Computed values

Compound & Space group & Theory & Calculated band gap [eV] \\
\hline
Cu1 Ge3 Hf5 & P6₃/mcm & r²SCAN & 0.00 \\